Calculated properties

| crystal | space group | system | theory | remark | result |
|---|---|---|---|---|---|
| an O vacancy near the interface of orthorhombic HfO2(100) on amorphous Al2O3 | - | 4.2 Å into the amorphous Al2O3 from interface 1, at a site bonded to 3 Al | HSE06 | one site in one model; not converged with the cell's size; a lower structure may be missing; this method missed its lab check; includes rebonding | mass-weighted displacement ΔQ between charge states +2 and 0 12.6 amu^½ Å |
| rutile GeO2 | P42/mnm | vacancy of Ge, net spin 2 μB at charge -2 and 1 μB at charge -3 | DD-r²SCAN | - | mass-weighted displacement ΔQ between charge states -2 and -3 2.34 amu^½ Å; largest atomic displacement between the -2 and -3 charge states 0.17 Å |
| c-boron nitride | - | vacancy on the B sublattice, total magnetic moment 3 μB for q = 0 and 2 μB for q = -1 | HISS | - | mass-weighted displacement ΔQ between charge states 0 and -1 0.59 amu^½ Å; largest atomic displacement between the 0 and -1 charge states 0.06 Å |
| c-silicon | - | O on a lattice site, total magnetic moment 1 μB for q = +1 and 0 μB for q = 0 | r2SCAN | it has rearranged away from the named sites; one charge would lose its carrier to a band | mass-weighted displacement ΔQ between charge states +1 and 0 4.49 amu^½ Å; largest atomic displacement between the +1 and 0 charge states 0.48 Å |
| interstitial O near the a-SiO2/a-InGaZnO4 interface | - | site in a-InGaZnO4 at 3.7 Å from interface no. 1, bound to 1 O in the +2 state and to 2 Ga plus 1 In in the -2 state | HSE06 | one site in one model; a metastable level; includes a wider rearrangement of the stack; the defect moves or rebonds away from this site; its depth differs with its charge; this method missed its lab check; includes rebonding | mass-weighted displacement ΔQ between charge states +1 and 0 27.8 amu^½ Å |
| sapphire (aluminum oxide) | - | Cu on the Al site, total magnetic moment 1 μB for q = -1 and 0 μB for q = -2 | HISS | - | mass-weighted displacement ΔQ between charge states -1 and -2 3.77 amu^½ Å; largest atomic displacement between the -1 and -2 charge states 0.43 Å |
| interstitial hydrogen close to the interface between Al2O3 and Al0.25Ga0.75N(0001) | - | 4.8 Å into amorphous Al2O3 from interface 1, Ga face (0001) of Al0.25Ga0.75N against Al2O3, bonded to 1 O at charge +1 and to 1 Al at charge -1 | HSE06 | one site in one model; this method missed its lab check; includes rebonding | mass-weighted displacement ΔQ between charge states +1 and -1 8.7 amu^½ Å |
| beta-silicon carbide | - | vacancy on the C sublattice, total magnetic moment 1 μB for q = +1 and 0 μB for q = 0 | HISS | - | mass-weighted displacement ΔQ between charge states +1 and 0 1.96 amu^½ Å; largest atomic displacement between the +1 and 0 charge states 0.16 Å |